Relaxed structures from a DFT study of these cases:
- an N vacancy with added 2 H near the interface of Si3N4 on the polar faces of GaN
- an N vacancy near the interface of Si3N4 on the polar faces of GaN

They can include metastable forms and reference structures, such as a clean host or a free molecule. Learned potentials proposed many of the starting structures, and made any amorphous part.

A periodic cell (Ga75H23N145Si50, charge +1), relaxed in r2SCAN:
293
Lattice="11.4786 0 0 -0.4415 11.4701 0 -0.2932 -0.2245 23.9293" pbc="T T T"
H 7.253 10.29 0.033
N 10.162 1.229 0.451
N 0.034 6.629 0.555
N 9.185 4.403 0.695
N 6.993 1.962 0.804
N 3.838 2.712 0.846
N 0.763 3.564 0.844
N 6.131 4.98 0.773
N 2.167 8.855 0.843
N 10.539 9.632 0.795
N 4.303 11.089 0.789
N 1.685 0.429 0.852
N 3.055 5.776 0.876
N 8.305 7.353 0.939
N 5.266 8.079 0.903
N 7.42 10.4 1.022
Ga 8.74 2.494 1.248
Ga 9.234 10.97 1.323
Ga 6.53 0.269 1.449
Ga 0.403 1.678 1.363
Ga 5.691 3.167 1.406
Ga 10.954 4.875 1.423
Ga 4.751 6.262 1.415
Ga 1.782 7.029 1.375
Ga 10.135 7.837 1.356
Ga 0.84 10.18 1.395
Ga 3.373 0.899 1.458
Ga 2.583 4.084 1.469
Ga 7.846 5.557 1.465
Ga 3.917 9.337 1.499
Ga 6.999 8.611 1.569
N 0.356 1.739 3.344
N 8.797 2.495 3.269
N 10.97 4.832 3.346
N 10.103 7.843 3.324
N 9.221 10.93 3.31
N 6.533 0.189 3.407
N 3.472 0.942 3.411
N 5.651 3.252 3.369
N 2.569 4.001 3.414
N 7.873 5.543 3.39
N 4.81 6.317 3.389
N 1.688 7.088 3.366
N 3.908 9.36 3.421
N 0.811 10.118 3.374
N 7.002 8.607 3.477
Ga 1.68 0.447 3.989
Ga 10.093 1.231 3.992
Ga 7.012 1.99 3.951
Ga 3.897 2.729 4.025
Ga 0.803 3.507 3.999
Ga 9.216 4.256 3.969
Ga 6.09 5.022 4.007
Ga 3.021 5.805 3.985
Ga -0.055 6.601 4.025
Ga 8.35 7.33 4.02
Ga 2.121 8.859 4.029
Ga 10.53 9.64 3.985
Ga 7.457 10.423 4.01
Ga 5.227 8.08 4.062
Ga 4.343 11.153 4.057
N 7.006 1.979 5.928
N 9.224 4.256 5.922
N 6.093 5.02 5.95
N 1.683 0.451 5.968
N 10.096 1.213 5.961
N 3.892 2.736 5.978
N 0.807 3.51 5.96
N 3.015 5.806 5.958
N -0.075 6.585 5.984
N 8.336 7.33 5.976
N 5.227 8.092 6.005
N 2.13 8.872 5.984
N 10.526 9.633 5.959
N 7.456 10.406 5.973
N 4.342 11.154 6.006
Ga 7.871 5.511 6.507
Ga 6.557 0.204 6.596
Ga 3.443 0.959 6.619
Ga 0.381 1.73 6.623
Ga 8.762 2.478 6.575
Ga 5.664 3.228 6.578
Ga 2.575 4.022 6.599
Ga 10.979 4.785 6.591
Ga 4.778 6.295 6.598
Ga 1.708 7.085 6.603
Ga 10.092 7.871 6.616
Ga 7 8.621 6.573
Ga 3.893 9.369 6.619
Ga 0.809 10.148 6.627
Ga 9.219 10.907 6.616
N 7.854 5.486 8.435
N 8.758 2.479 8.532
N 5.653 3.214 8.532
N 6.551 0.185 8.562
N 3.446 0.96 8.577
N 0.394 1.734 8.601
N 2.577 4.025 8.563
N 10.989 4.8 8.552
N 4.786 6.291 8.555
N 1.702 7.095 8.554
N 10.056 7.893 8.62
N 7.008 8.615 8.555
N 3.9 9.352 8.566
N 0.813 10.144 8.606
N 9.223 10.909 8.583
Ga 8.281 7.259 8.997
Ga 9.207 4.275 9.102
Ga 6.1 4.986 9.135
Ga 10.095 1.232 9.193
Ga 6.99 1.974 9.18
Ga 3.886 2.744 9.213
Ga 0.835 3.522 9.242
Ga 3.007 5.805 9.202
Ga -0.066 6.608 9.157
Ga 5.236 8.08 9.152
Ga 2.138 8.865 9.232
Ga 7.456 10.409 9.19
Ga 4.322 11.143 9.178
Ga 1.71 0.448 9.286
Ga 10.548 9.695 9.31
H 7.895 6.764 10.614
N 9.203 4.342 11.032
N 10.082 1.279 11.132
N 6.077 4.939 11.093
N -0.098 6.698 11.082
N 5.323 8.059 11.095
N 4.292 11.105 11.118
N 6.994 1.986 11.152
N 3.877 2.765 11.17
N 0.825 3.571 11.24
N 3.006 5.831 11.152
N 2.175 8.852 11.193
N 7.452 10.476 11.16
N 1.745 0.476 11.269
N 10.643 9.864 11.35
H 8.643 8.239 11.456
Ga 6.475 0.203 11.724
Ga 8.78 2.566 11.694
Ga 10.956 4.905 11.656
Ga 7.798 5.485 11.687
Ga 4.804 6.26 11.715
Ga 5.636 3.194 11.788
Ga 1.686 7.077 11.832
Ga 6.99 8.745 11.789
Ga 3.962 9.295 11.762
Ga 3.505 0.985 11.87
Ga 0.367 1.749 11.855
Ga 2.603 4.074 11.933
Ga 10.246 8.074 11.854
Ga 9.159 11.06 11.898
Ga 1.008 10.173 12.036
H 0.217 1.544 13.389
H 3.8 1.127 13.452
N 8.951 2.973 13.541
N 8.144 5.82 13.534
N 6.12 -0.009 13.553
N 10.824 5.219 13.586
N 5.047 6.093 13.604
N 7.004 8.279 13.602
N 10.052 7.857 13.7
N 4.085 8.683 13.748
N 2.959 4.287 13.805
N 1.428 7.143 13.752
N 9.043 0.011 13.936
N 5.581 3.13 13.864
H 0.011 4.543 14.002
N 1.601 9.837 13.97
H 6.557 3.37 14.082
Si 9.182 4.595 14.056
H 4.299 9.617 14.135
Si 8.438 7.444 14.15
Si 5.505 7.6 14.211
Si -0.175 6.837 14.307
Si 4.566 4.644 14.366
H 0.456 2.667 14.459
Si 2.408 8.353 14.496
H 9.345 10.993 14.494
Si 5.592 1.321 14.581
Si 6.976 11.19 14.632
Si 8.841 1.737 14.713
N 0.556 3.414 15.151
N 7.262 1.386 15.275
Si 2.183 3.909 15.277
Si 0.904 10.609 15.262
N 1.524 0.816 15.509
N 9.208 4.362 15.724
N 10.676 10.652 15.678
N 3.379 2.738 15.848
N 4.662 0.452 15.907
N 10.1 1.853 15.907
N 5.706 7.649 15.913
N 8.476 7.84 15.861
N 6.607 10.172 15.928
N -0.368 6.781 16.038
N 4.722 4.83 16.092
Si 10.614 3.477 16.171
N 2.819 8.045 16.176
Si -0.101 0.814 16.29
Si 3.026 1.178 16.286
H 9.042 5.138 16.352
N 1.964 5.255 16.408
Si 7.052 8.585 16.454
Si 9.817 7.579 16.913
Si 4.386 7.926 16.915
N 1.294 10.028 16.898
Si 5.283 10.863 16.929
Si 4.549 3.337 16.989
H 6.436 2.06 17.075
Si 3.46 5.391 17.213
Si 0.514 5.744 17.177
Si -0.36 10.201 17.303
N 4.259 9.576 17.537
N 11.07 4.208 17.617
Si 2.518 9.17 17.614
N 5.704 2.355 17.726
H 6.819 6.043 17.845
N 2.6 1.351 17.932
N 10.309 8.915 17.944
N -0.143 0.319 18.006
N 9.404 6.43 18.099
N 4.077 6.695 18.109
N 6.862 0.117 18.178
N 3.506 3.997 18.202
N 7.096 8.764 18.161
H 2.061 0.607 18.349
N 0.613 6.743 18.605
H 8.734 2.135 18.685
Si 7.932 5.987 18.805
Si 2.681 2.727 18.945
Si 7.38 10.358 18.892
N 9.646 2.2 19.129
Si 10.063 3.88 19.063
Si 5.919 1.27 19.162
N 8.36 4.421 19.343
N 2.115 8.847 19.342
Si 10.367 0.682 19.429
Si 10.573 6.505 19.388
N 8.988 10.667 19.51
Si 6.51 8.121 19.732
Si 10.118 9.292 19.653
Si 4.286 6.272 19.839
N 4.985 -0.072 19.959
N 1.307 3.024 19.971
Si 1.614 7.266 19.957
N 3.825 2.293 20.125
N 10.935 4.969 20.085
N 5.435 4.896 20.176
N 2.575 5.857 20.281
N 7.506 6.856 20.258
N 9.905 7.767 20.327
N 4.902 7.92 20.281
N 6.648 9.75 20.327
N 6.409 2.468 20.378
Si 7.122 4.033 20.447
N 2.149 0.317 20.512
Si 1.132 4.648 20.624
N -0.02 9.886 20.602
Si 1.725 10.062 20.591
Si 3.783 0.734 20.805
Si 4.903 3.362 20.766
Si 4.787 9.732 20.814
N 10.995 0.932 21.142
Si 1.136 1.594 21.061
H -0.381 10.698 21.121
Si 8.7 7.37 21.483
H 0.17 8.23 21.533
N 0.711 7.366 21.574
N 3.143 9.873 21.684
Si 7.265 10.092 21.928
N 8.367 0.283 22.152
N 7.368 4.3 22.185
N 0.78 4.826 22.332
N 8.211 8.744 22.333
N 4.52 3.633 22.423
N 9.553 6.024 22.373
N 5.535 10.143 22.415
H 7.565 0.825 22.495
N 4.082 0.935 22.481
Si 9.807 1.255 22.505
N 1.678 2.296 22.546
N 10.124 3.03 22.529
H 5.498 6.12 22.574
Si -0.157 6.235 22.66
Si 8.973 4.394 22.846
Si 5.79 4.722 22.951
Si 4.055 10.823 22.968
Si 3.43 2.402 23.053
Si 0.384 3.348 23.051
H 1.93 8.628 23.75
H 10.175 9.391 23.702
H 5.014 7.912 23.812
H 7.957 7.283 23.857

A periodic cell (Ga75H23N145Si50, charge +1), relaxed in r2SCAN:
293
Lattice="11.4786 0 0 -0.4415 11.4701 0 -0.2932 -0.2245 23.9293" pbc="T T T"
H 7.263 10.282 0.03
N 10.162 1.223 0.448
N 0.033 6.625 0.551
N 9.184 4.398 0.691
N 1.685 0.422 0.848
N 6.993 1.954 0.798
N 3.836 2.707 0.844
N 0.762 3.56 0.841
N 6.13 4.974 0.77
N 2.167 8.85 0.845
N 10.541 9.627 0.794
N 4.301 11.084 0.789
N 3.054 5.772 0.871
N 8.305 7.348 0.935
N 5.266 8.074 0.9
N 7.423 10.393 1.02
Ga 8.739 2.488 1.249
Ga 9.236 10.962 1.328
Ga 6.532 0.261 1.449
Ga 0.405 1.672 1.361
Ga 5.691 3.161 1.405
Ga 10.953 4.87 1.424
Ga 4.75 6.258 1.416
Ga 1.782 7.024 1.376
Ga 10.135 7.833 1.356
Ga 0.841 10.174 1.399
Ga 3.372 0.894 1.459
Ga 2.583 4.081 1.468
Ga 7.845 5.553 1.464
Ga 3.918 9.33 1.501
Ga 6.999 8.605 1.567
N 0.359 1.732 3.341
N 8.8 2.487 3.265
N 10.973 4.828 3.345
N 10.105 7.836 3.32
N 9.224 10.92 3.312
N 6.537 0.178 3.406
N 3.474 0.934 3.41
N 5.653 3.243 3.365
N 2.572 3.995 3.411
N 7.875 5.535 3.385
N 4.811 6.312 3.388
N 1.688 7.082 3.365
N 3.912 9.352 3.423
N 0.813 10.111 3.377
N 7.004 8.599 3.472
Ga 7.015 1.981 3.948
Ga 1.682 0.439 3.991
Ga 10.097 1.222 3.989
Ga 3.899 2.722 4.023
Ga 0.805 3.5 3.998
Ga 9.218 4.249 3.968
Ga 6.094 5.015 4.005
Ga 3.022 5.799 3.986
Ga -0.056 6.597 4.031
Ga 8.353 7.322 4.019
Ga 2.124 8.852 4.031
Ga 10.532 9.628 3.994
Ga 7.459 10.41 4.017
Ga 5.234 8.074 4.067
Ga 4.346 11.146 4.058
N 7.011 1.966 5.922
N 9.231 4.247 5.916
N 6.097 5.011 5.944
N 1.688 0.441 5.968
N 10.103 1.202 5.956
N 3.896 2.727 5.975
N 0.815 3.5 5.958
N 3.017 5.8 5.956
N -0.076 6.584 5.989
N 8.342 7.318 5.962
N 5.239 8.085 6.01
N 2.136 8.864 5.986
N 10.528 9.616 5.967
N 7.461 10.386 5.979
N 4.346 11.145 6.005
Ga 7.879 5.512 6.511
Ga 6.565 0.189 6.591
Ga 3.447 0.951 6.617
Ga 0.386 1.722 6.621
Ga 8.768 2.468 6.564
Ga 5.671 3.219 6.569
Ga 2.582 4.015 6.597
Ga 10.986 4.78 6.583
Ga 4.783 6.288 6.592
Ga 1.709 7.078 6.604
Ga 10.074 7.856 6.649
Ga 7.021 8.592 6.605
Ga 3.902 9.358 6.618
Ga 0.812 10.137 6.627
Ga 9.224 10.896 6.614
N 7.862 5.458 8.421
N 8.768 2.457 8.52
N 5.658 3.193 8.522
N 11.008 4.794 8.543
N 4.79 6.283 8.548
N 6.56 0.169 8.557
N 3.452 0.953 8.578
N 0.403 1.727 8.602
N 2.589 4.02 8.564
N 1.709 7.088 8.557
N 10.039 7.879 8.64
N 7.032 8.579 8.575
N 3.908 9.343 8.567
N 0.822 10.14 8.608
N 9.23 10.899 8.582
Ga 9.226 4.253 9.068
Ga 6.104 4.97 9.105
Ga -0.068 6.611 9.149
Ga 5.253 8.07 9.146
Ga 10.103 1.218 9.19
Ga 7 1.959 9.166
Ga 3.897 2.738 9.209
Ga 0.846 3.518 9.234
Ga 3.018 5.803 9.202
Ga 8.268 7.197 9.229
Ga 2.145 8.859 9.229
Ga 7.463 10.381 9.178
Ga 4.33 11.135 9.169
Ga 1.718 0.443 9.286
Ga 10.552 9.677 9.295
N 9.23 4.335 11.006
N 10.086 1.282 11.131
N 7.003 1.972 11.141
N 6.139 4.957 11.071
N -0.076 6.702 11.083
N 5.316 8.058 11.098
N 4.297 11.105 11.113
N 3.909 2.779 11.173
N 0.846 3.573 11.24
N 3.035 5.835 11.161
N 2.18 8.854 11.195
N 7.456 10.456 11.151
N 1.766 0.49 11.281
Ga 7.912 5.748 11.296
N 10.666 9.881 11.347
H 8.683 8.306 11.53
Ga 10.967 4.904 11.62
Ga 6.489 0.187 11.712
Ga 8.775 2.585 11.667
Ga 4.852 6.247 11.696
Ga 3.968 9.294 11.749
Ga 5.685 3.223 11.764
Ga 1.704 7.076 11.828
Ga 10.278 8.09 11.841
Ga 7.014 8.7 11.752
Ga 3.534 0.999 11.851
Ga 0.37 1.753 11.851
Ga 2.623 4.078 11.925
Ga 9.16 11.056 11.877
Ga 1.022 10.184 12.031
H 0.208 1.556 13.386
N 6.106 -0.043 13.538
H 3.887 1.159 13.461
N 8.916 2.973 13.527
N 8.117 5.855 13.518
N 10.775 5.236 13.56
N 5.156 6.063 13.609
N 6.998 8.291 13.602
H 7.117 5.665 13.69
N 10.056 7.85 13.688
N 4.072 8.662 13.748
N 2.964 4.317 13.803
N 1.42 7.136 13.754
N 9.028 0.011 13.933
N 5.579 3.131 13.853
H -0.051 4.544 13.985
Si 9.177 4.577 14.028
N 1.598 9.836 13.976
H 6.556 3.327 14.097
H 4.288 9.599 14.128
Si 8.455 7.542 14.166
Si 5.496 7.617 14.215
Si -0.178 6.834 14.307
H 0.443 2.683 14.437
Si 4.572 4.631 14.365
Si 5.537 1.296 14.535
Si 2.395 8.35 14.502
H 9.332 10.997 14.489
Si 6.958 11.189 14.624
Si 8.813 1.73 14.699
N 0.538 3.441 15.12
N 7.23 1.384 15.248
Si 2.173 3.922 15.266
Si 0.895 10.613 15.261
N 1.504 0.824 15.5
N 9.191 4.374 15.7
N 10.667 10.649 15.678
N 3.36 2.741 15.836
N 4.636 0.442 15.895
N 10.085 1.86 15.887
N 5.701 7.653 15.917
N 8.479 7.879 15.868
N 6.59 10.178 15.927
N -0.378 6.782 16.035
N 4.72 4.826 16.091
Si 10.598 3.482 16.153
N 2.809 8.045 16.18
Si -0.122 0.815 16.281
Si 3.007 1.18 16.279
H 9.048 5.159 16.323
N 1.957 5.257 16.407
Si 7.038 8.601 16.465
Si 9.819 7.591 16.922
Si 4.378 7.928 16.92
N 1.291 10.039 16.899
Si 5.266 10.868 16.925
Si 4.535 3.33 16.981
H 6.413 2.044 17.058
Si 3.456 5.388 17.213
Si 0.506 5.742 17.176
Si -0.364 10.209 17.306
N 4.251 9.577 17.539
N 11.052 4.21 17.602
Si 2.51 9.174 17.615
N 5.687 2.344 17.714
H 6.811 6.049 17.84
N 2.587 1.353 17.925
N 10.313 8.921 17.949
N -0.158 0.328 17.999
N 9.395 6.436 18.094
N 4.074 6.692 18.108
N 6.852 0.118 18.175
N 3.497 3.992 18.196
N 7.09 8.766 18.166
H 2.058 0.605 18.348
N 0.604 6.742 18.6
H 8.714 2.136 18.696
Si 7.923 5.99 18.803
Si 2.673 2.725 18.942
Si 7.371 10.362 18.894
N 9.634 2.202 19.123
Si 10.051 3.88 19.055
Si 5.906 1.27 19.158
N 8.35 4.423 19.335
N 2.105 8.847 19.341
Si 10.357 0.686 19.428
Si 10.565 6.505 19.386
N 8.98 10.669 19.508
Si 6.503 8.122 19.736
Si 10.111 9.295 19.659
Si 4.28 6.271 19.839
N 4.975 -0.074 19.955
N 1.299 3.022 19.966
Si 1.606 7.264 19.955
N 3.82 2.289 20.118
N 10.927 4.965 20.075
N 5.427 4.896 20.171
N 2.567 5.854 20.275
N 7.499 6.856 20.256
N 9.897 7.767 20.324
N 4.894 7.92 20.28
N 6.64 9.752 20.327
N 6.402 2.469 20.369
Si 7.115 4.034 20.444
N 2.142 0.316 20.507
Si 1.123 4.645 20.62
N -0.028 9.886 20.608
Si 1.717 10.061 20.593
Si 3.775 0.732 20.803
Si 4.896 3.361 20.762
Si 4.778 9.733 20.814
N 10.988 0.932 21.137
Si 1.129 1.592 21.058
H -0.387 10.701 21.124
Si 8.695 7.368 21.483
H 0.164 8.227 21.531
N 0.704 7.362 21.568
N 3.135 9.872 21.683
Si 7.258 10.093 21.929
N 8.361 0.283 22.151
N 7.363 4.297 22.179
N 0.772 4.823 22.326
N 8.204 8.743 22.328
N 4.515 3.63 22.418
N 9.548 6.021 22.368
N 5.527 10.142 22.412
H 7.562 0.823 22.506
N 4.076 0.932 22.478
Si 9.802 1.252 22.508
N 1.674 2.294 22.541
N 10.12 3.027 22.525
H 5.493 6.115 22.57
Si -0.161 6.232 22.66
Si 8.969 4.389 22.845
Si 0.379 3.345 23.049
Si 5.785 4.717 22.95
Si 4.048 10.821 22.97
Si 3.426 2.399 23.053
H 10.179 9.39 23.702
H 5.012 7.907 23.81
H 1.93 8.624 23.752
H 7.957 7.277 23.853

A periodic cell (Ga75H23N145Si50, net moment 1 μB), relaxed in r2SCAN:
293
Lattice="11.4786 0 0 -0.4415 11.4701 0 -0.2932 -0.2245 23.9293" pbc="T T T"
H 7.265 10.274 0.023
N 10.161 1.217 0.442
N 0.031 6.619 0.544
N 9.181 4.392 0.684
N 1.686 0.417 0.836
N 6.992 1.946 0.788
N 3.834 2.701 0.839
N 0.761 3.555 0.834
N 6.129 4.967 0.765
N 2.169 8.844 0.834
N 10.541 9.622 0.785
N 4.3 11.079 0.785
N 3.056 5.764 0.857
N 8.304 7.342 0.927
N 5.266 8.067 0.892
N 7.422 10.387 1.013
Ga 8.736 2.482 1.248
Ga 9.235 10.956 1.325
Ga 6.532 0.254 1.448
Ga 0.405 1.665 1.357
Ga 5.691 3.152 1.403
Ga 10.95 4.863 1.418
Ga 4.749 6.251 1.414
Ga 1.784 7.016 1.368
Ga 10.134 7.827 1.352
Ga 0.843 10.169 1.391
Ga 3.37 0.888 1.458
Ga 2.582 4.076 1.465
Ga 7.844 5.547 1.46
Ga 3.919 9.324 1.498
Ga 6.999 8.599 1.562
N 0.36 1.723 3.334
N 8.801 2.478 3.259
N 10.974 4.817 3.334
N 10.11 7.828 3.31
N 9.224 10.914 3.303
N 6.54 0.17 3.401
N 3.476 0.927 3.405
N 5.656 3.234 3.359
N 2.574 3.987 3.404
N 7.877 5.528 3.377
N 4.815 6.304 3.381
N 1.695 7.074 3.351
N 3.916 9.343 3.417
N 0.818 10.104 3.364
N 7.007 8.591 3.463
Ga 1.684 0.431 3.992
Ga 10.097 1.213 3.991
Ga 7.017 1.972 3.953
Ga 3.901 2.715 4.024
Ga 0.807 3.491 3.997
Ga 9.219 4.241 3.966
Ga 6.097 5.007 4.005
Ga 3.026 5.792 3.985
Ga -0.049 6.586 4.02
Ga 8.356 7.315 4.016
Ga 2.127 8.844 4.027
Ga 10.536 9.623 3.986
Ga 7.461 10.399 4.021
Ga 5.24 8.066 4.07
Ga 4.348 11.138 4.058
N 7.014 1.955 5.921
N 9.235 4.235 5.907
N 6.104 5.001 5.937
N 3.025 5.788 5.947
N 10.535 9.616 5.946
N 1.692 0.433 5.962
N 10.104 1.192 5.953
N 3.901 2.719 5.971
N 0.819 3.488 5.951
N -0.061 6.566 5.966
N 8.352 7.309 5.95
N 5.249 8.076 6.007
N 2.142 8.856 5.975
N 7.463 10.372 5.977
N 4.349 11.136 6
Ga 7.887 5.505 6.516
Ga 6.57 0.176 6.599
Ga 3.451 0.942 6.62
Ga 0.387 1.71 6.624
Ga 8.771 2.461 6.572
Ga 5.677 3.212 6.574
Ga 2.584 4.006 6.599
Ga 10.989 4.769 6.581
Ga 4.791 6.278 6.596
Ga 1.717 7.068 6.6
Ga 10.095 7.847 6.626
Ga 7.034 8.575 6.624
Ga 3.908 9.347 6.62
Ga 0.815 10.127 6.628
Ga 9.226 10.883 6.62
N 7.869 5.45 8.413
N 8.769 2.447 8.522
N 5.661 3.185 8.522
N 11.009 4.778 8.534
N 4.797 6.27 8.541
N 1.729 7.077 8.543
N 6.562 0.154 8.558
N 3.453 0.946 8.575
N 0.4 1.713 8.6
N 2.589 4.008 8.561
N 10.091 7.874 8.582
N 7.053 8.551 8.588
N 3.913 9.334 8.561
N 0.83 10.133 8.6
N 9.229 10.883 8.58
Ga 9.222 4.251 9.083
Ga 6.12 4.967 9.112
Ga -0.048 6.596 9.143
Ga 10.098 1.202 9.196
Ga 7 1.945 9.173
Ga 3.9 2.73 9.21
Ga 0.844 3.504 9.236
Ga 3.028 5.792 9.205
Ga 5.26 8.056 9.157
Ga 2.148 8.847 9.231
Ga 7.462 10.356 9.201
Ga 4.33 11.123 9.172
Ga 1.718 0.432 9.289
Ga 8.345 7.184 9.263
Ga 10.558 9.658 9.297
N 9.216 4.329 11.015
N 10.07 1.259 11.136
N 6.993 1.958 11.144
N 6.14 4.951 11.07
N -0.008 6.655 11.067
N 5.225 8.057 11.096
N 4.28 11.103 11.114
N 3.904 2.767 11.173
N 0.839 3.545 11.239
N 3.044 5.81 11.16
N 2.153 8.848 11.195
N 7.423 10.426 11.159
N 1.755 0.475 11.284
Ga 7.909 5.813 11.301
N 10.65 9.851 11.338
H 8.627 8.282 11.522
Ga 10.962 4.89 11.606
Ga 6.481 0.162 11.711
Ga 8.766 2.578 11.666
Ga 4.852 6.242 11.693
Ga 10.219 8.007 11.739
Ga 6.988 8.591 11.729
Ga 3.522 0.99 11.847
Ga 0.354 1.731 11.85
Ga 5.683 3.222 11.756
Ga 1.719 7.058 11.829
Ga 3.932 9.296 11.753
Ga 2.614 4.065 11.917
Ga 9.135 11.011 11.856
Ga 0.98 10.16 12.026
H 0.193 1.553 13.389
N 6.081 -0.05 13.538
H 3.889 1.167 13.467
N 8.896 2.974 13.53
N 10.761 5.239 13.55
N 8.104 5.872 13.515
N 5.145 6.07 13.615
N 10.041 7.857 13.647
N 6.965 8.331 13.649
H 7.104 5.68 13.679
N 2.955 4.312 13.801
N 1.413 7.131 13.758
N 4.051 8.662 13.764
N 9.002 0.011 13.936
N 5.567 3.134 13.853
H -0.064 4.553 13.976
Si 9.16 4.586 14.013
N 1.582 9.832 13.982
H 6.544 3.326 14.097
Si 8.44 7.569 14.145
H 4.267 9.602 14.134
Si 5.483 7.626 14.226
Si -0.201 6.849 14.28
H 0.426 2.688 14.425
Si 4.563 4.635 14.359
Si 5.513 1.293 14.523
Si 2.379 8.347 14.505
H 9.306 10.993 14.481
Si 6.934 11.178 14.618
Si 8.789 1.724 14.693
N 0.525 3.438 15.117
N 7.205 1.379 15.246
Si 2.16 3.919 15.259
Si 0.88 10.613 15.26
N 1.487 0.824 15.502
N 9.177 4.383 15.689
N 10.651 10.65 15.682
N 3.342 2.737 15.839
N 4.617 0.439 15.899
N 10.063 1.862 15.886
N 5.683 7.644 15.934
N 8.474 7.893 15.86
N 6.569 10.18 15.935
N -0.39 6.79 16.022
Si 10.58 3.486 16.14
N 4.706 4.823 16.09
N 2.791 8.045 16.192
Si -0.14 0.819 16.274
Si 2.992 1.176 16.278
H 9.046 5.176 16.304
N 1.945 5.253 16.405
Si 7.024 8.6 16.452
Si 9.809 7.597 16.909
Si 4.362 7.927 16.929
N 1.278 10.048 16.905
Si 5.249 10.867 16.923
H 6.392 2.034 17.045
Si 4.521 3.326 16.976
Si 3.443 5.385 17.21
Si 0.492 5.748 17.159
Si -0.377 10.214 17.305
N 4.236 9.578 17.549
N 11.036 4.212 17.591
Si 2.494 9.175 17.613
N 5.675 2.341 17.71
H 6.798 6.051 17.835
N 2.576 1.348 17.928
N 10.306 8.922 17.949
N -0.173 0.332 17.998
N 9.384 6.441 18.086
N 4.057 6.686 18.112
N 6.845 0.117 18.176
N 3.487 3.99 18.197
N 7.082 8.764 18.161
H 2.042 0.603 18.346
N 0.594 6.739 18.593
H 8.711 2.134 18.673
Si 7.914 5.992 18.793
Si 2.66 2.723 18.939
Si 7.362 10.358 18.887
Si 10.04 3.88 19.043
N 9.619 2.203 19.125
Si 5.903 1.268 19.152
N 8.338 4.424 19.326
N 2.092 8.844 19.342
Si 10.345 0.686 19.424
Si 10.554 6.505 19.375
N 8.97 10.668 19.509
Si 6.494 8.121 19.728
Si 10.103 9.294 19.655
Si 4.267 6.268 19.835
Si 1.595 7.26 19.948
N 4.967 -0.072 19.954
N 1.282 3.019 19.96
N 3.799 2.293 20.126
N 10.913 4.965 20.067
N 5.417 4.895 20.17
N 2.554 5.851 20.274
N 7.489 6.854 20.25
N 9.89 7.764 20.32
N 4.886 7.917 20.278
N 6.63 9.75 20.322
N 6.389 2.47 20.362
Si 7.104 4.034 20.435
N 2.133 0.311 20.507
Si 1.109 4.643 20.612
N -0.039 9.884 20.611
Si 1.708 10.056 20.593
Si 3.766 0.732 20.8
Si 4.885 3.36 20.758
Si 4.771 9.732 20.808
N 10.979 0.93 21.134
Si 1.12 1.59 21.053
H -0.397 10.701 21.122
Si 8.686 7.364 21.476
H 0.154 8.223 21.528
N 0.695 7.359 21.565
N 3.128 9.868 21.681
Si 7.25 10.09 21.922
N 8.354 0.28 22.15
N 7.358 4.293 22.172
N 0.761 4.819 22.319
N 8.196 8.741 22.321
N 4.511 3.626 22.416
N 9.54 6.018 22.363
N 5.52 10.139 22.407
H 7.558 0.815 22.52
N 4.069 0.928 22.475
Si 9.796 1.248 22.505
N 1.669 2.292 22.534
N 10.115 3.023 22.52
H 5.489 6.109 22.568
Si -0.169 6.229 22.655
Si 8.963 4.385 22.838
Si 5.782 4.711 22.947
Si 3.421 2.395 23.049
Si 0.374 3.341 23.044
Si 4.043 10.817 22.966
H 1.935 8.62 23.742
H 10.178 9.386 23.693
H 7.956 7.269 23.846
H 5.011 7.9 23.802
